Computed values

crystal  symmetry  theory  mean clamped-ion dielectric constant  directionally averaged long-wavelength refractive index
Cd2Mg2STe3  Amm2  r2SCAN  5.787  2.406